Simulation summary

When wurtzite GaN alloyed with Ca and Hf at 8.33% and 8.33% of the cation sites, respectively (unstressed, disorder represented by a single Ga40Ca4Hf4N48 quasirandom cell) is calculated with r²SCAN+rVV10, the effective coordination number (ECN) of N is 3.8 and the mean N bond length is 1.968 angstrom.
We ran r2SCAN meta-GGA on V_O in a-In-Ga-Zn-O (In:Ga:Zn = 3:1:1) (structure 1, 168 atoms per cell, EF = EC, μ = ½E(O2)) (remark: a learned potential made the glass; not checked against measurements) and found that its formation energy of the most stable site plus percolation barrier for migration, charge +2 is 2.90 eV.
We ran optB88-vdW//rev-vdW-DF2 on the reaction SiHCl3* → SiHCl2* + Cl* on Si/Ti-terminated C54-TiSi2(131) (axes a < b < c) (remark: not checked against measurements) and found that its reaction energy at infinite separation of the adsorbed species is -2.15 eV.
When the reaction Rh(CH3NC(CH2)NCH3)(CO)2* → Rh(CO)2* + CH3NC(CH2)NCH3* on Si-terminated MnP-type RhSi(011) (axes b < a < c) is calculated with rev-vdW-DF2 (remark: this method missed its lab check), the ETS − EIS, with the adsorbed reactant as initial state is 0.32 eV.